monoclinic MnRh2SeO8 [#10], on the lattice of MnRh2TeO8 / hybrid DFT (HSE06) / magnetic moment per atom: 0.15 μB per atom
orthorhombic Cr2Au5Si [#55] / optB86b-vdW (remark: not the ground state) / magnetic moment per atom: 0.91 μB per atom